DFT results

formula; symmetry; method; remark; result
BaAg2HfS4; I222; PBEsol; doubtful; "average ε_∞ 7.347; zero-frequency electronic refractive index (directional average) 2.711"
Ti-Ni-Al compound TiNi2Al3; P-3m1; SevenNet-l3i5 (machine-learned potential); -; volume per atom 13.6 Å³/atom
In4P3Sb; P-43m; GFN1-xTB (tight binding); -; volume per atom 28.2 Å³/atom
AlKSeTe; I2_12_12_1; LDA; -; volume per atom 30.5 Å³/atom